Simulation summary

| Crystal | Space group | Case | Functional | Remark | Static dielectric constant κ |
|---|---|---|---|---|---|
| β-RbCuC2 | - | - | DFT-r2SCAN | - | 6.6 |
| ordered Lu2Si1.5Ge0.5O7 | Pm | - | DFT-r2SCAN | - | 9.7 |
| LiYSSe | R3m | - | DFT-PBEsol | - | 18.0 |
| CaIn2SnO6 | R3 | +1.5% biaxial strain in the (10-10) plane, other dimensions held | DFT-PBEsol | - | 13.1 |
| BaMg5P4 | P-3m1 | - | SG4 | - | 18.8 |
| K4AgCl5 | R-3m | - | DFT-PBEsol | - | 6.5 |
| AgAlSiSe4 | I-4 | uniaxial strain ε = +2% along [001] | DFT-r2SCAN | - | 8.5 |
| BeO2 | Pa-3 | +2% equibiaxial strain in (001), other strain components zero | r2SCAN+D3(BJ)-ATM | - | 19.8 |
| La2Se3S | Imm2 | - | DFT-PBEsol | doubtful | 15.9 |
| ZnCd2C3N6 | C2/m | - | DFT-PBEsol | - | 14.2 |
| MgHgO2 | R-3m | - | r2SCAN+D3(BJ) | - | 8.2 |
| LiAlS2 | P3m1 | - | DFT-PBEsol | - | 11.3 |
| Ga2Al2BP5 | R3m | biaxial ε_∥ = +1.5%, (10-10) plane | DFT-PBEsol | doubtful | 11.7 |
| La3YO6 | Cm | - | DFT-PBEsol | - | 25.3 |
| Ba2GeO4 | I4/mmm | - | DFT-PBEsol | - | 27.0 |
| AuAlSe2 | R-3m | lattice fixed to that of AuAlS2 | DFT-PBEsol | - | 10.9 |
| ordered Mg1.5Zn0.5SnO4 | P-3m1 | - | DFT-PBEsol | - | 17.2 |
| ordered In0.5Ga0.5BN2 | Amm2 | uniaxial strain ε = +1.2% along [010] | DFT-PBEsol | - | 17.4 |
| Sr2RuH6 | Fm-3m | +3% biaxial strain in the (001) plane | r2SCAN+D3(BJ)-ATM | - | 10.4 |
| ordered BaMg0.5Cd0.5ZnSe3 | C2/m | - | DFT-r2SCAN | - | 15.2 |
| SrBi2ZrO6 | R3 | at 4 GPa | DFT-PBEsol | - | 31.9 |
| Tl3VSeS3 | R3m | - | DFT-r2SCAN | - | 21.1 |
| LiCaCl3 | R3c | - | DFT-r2SCAN | - | 8.6 |
| InGa3Al2P6 | P3m1 | - | DFT-r2SCAN | - | 10.8 |